| crystal | case | theory | remark | thermochemical threshold at 0 K [eV] |
|---|---|---|---|---|
| gas-phase ion-pair formation e⁻ + CuH(acac) → Cu(acac)⁺ + H⁻ + e⁻ | acac: acetylacetonato | B2GP-PLYP-D3(BJ)//ωB97X-D3(BJ) | not checked against measurements | 9.09 |
| gas-phase dissociative ionization e⁻ + SiH2(OSiMe3) → SiH2 + OSiMe3⁺ (rearranged) + 2 e⁻ | - | ωB97M-V//ωB97X-D3(BJ) | not checked against measurements | 10.30 |
| the gas-phase ion-pair formation e⁻ + ClCO → CO⁺ + Cl⁻ + e⁻ | - | r²SCAN-D4//ωB97X-D3(BJ) | not checked against measurements | 11.05 |
| electron-attachment-induced cleavage of vapor-phase RuCl2(NH2) into neutral RuCl(NH2) and the atomic chlorine anion | - | r²SCAN-D4//ωB97X-D3(BJ) | not checked against measurements | -0.25 |